Simulation summary

[HISS+SOC] BaNi2Si, slab cut parallel to the (100) plane, about 10 Å thick, with Sr for the outermost Ba: calculated VBM–CBM gap = 0.00 eV
[PBEsol] (001)-oriented Al2MoO6 surface [P42/mnm, #136], 8.6 Å film: ionization potential (IP) = 5.33 eV
[r2SCAN] (11-20)-oriented Cl6NaTl2Y surface [R-3, #148], 3.8 Å film: ionization potential (IP) = 6.58 eV
[PBEsol] Ag2CdGeSe3Te [Cm], (010) surface, 16.8 Å film: ionization potential (IP) = 5.48 eV
[PBEsol] AlAu2Ti5 [I4/mmm, #139]: atomic volume = 16.2 Å³/atom
[HSE06] SnSi3O8 [P-4m2]: CBM effective mass = 0.71 m₀
[PBEsol+DMFT] C5Hf2MoZr2 [R3m, #160], neutral Mo-on-Zr antisite (Mo_Zr) (site 2 of 2), 30-atom cell: largest screened d-shell local moment in the paramagnetic phase = 0.189 Bohr magnetons, max. d-shell μ_inst = 1.751 Bohr magnetons
[r2SCAN] Tl2BiAsTe4 [P2/m], neutral O interstitial, 32-atom cell: largest displacement of a host atom = 0.728 Å
[HSEsol] Hf3S2SeTe3 [R3, #146], two-dimensional (2D) nanosheet, 2 layers: ionization potential (IP) = 5.04 eV
[SCAN] Bi2PbS4 [R-3m, #166]: hole effective mass (harmonic mean over directions) = 0.682 m₀
[r2SCAN+SOC] Ti2NbSn [P4/mmm], neutral Sn vacancy, 32-atom cell, from the pure elements: E_f = 4.16 eV
[PBEsol] Cs2KInBr4 [I4/mmm]: average high-frequency dielectric constant = 3.317, static refractive index n(0) averaged over directions = 1.821